GGA-PBEsol run on titanium disilicide (TiSi2) in No. 70, indium atoms randomly occupying silicon lattice sites, c = 2.9/100 per lattice site, or 4% relative to Si sites only finished: typical nearest-neighbor distance d(In–In) = 4.89 Å, typical separation of In from its nearest Ti neighbour = 2.66 Å, typical separation of In from its nearest Si neighbour = 2.66 Å, typical nearest-neighbor distance d(Ti–Ti) = 3.13 Å, typical separation of Ti from its nearest Si neighbour = 2.54 Å, typical nearest-neighbor distance d(Si–Si) = 2.52 Å
GGA-PBEsol run on nickel monosilicide (NiSi) in No. 62, indium atoms randomly occupying silicon lattice sites, c = 12.0/100 per lattice site, or 24% relative to Si sites only (remark: a cell changed shape, which a film might not allow) finished: typical nearest-neighbor distance d(In–In) = 3.10 Å, typical separation of In from its nearest Si neighbour = 2.85 Å, typical separation of In from its nearest Ni neighbour = 2.47 Å, typical nearest-neighbor distance d(Si–Si) = 2.70 Å, typical separation of Si from its nearest Ni neighbour = 2.26 Å, typical nearest-neighbor distance d(Ni–Ni) = 2.58 Å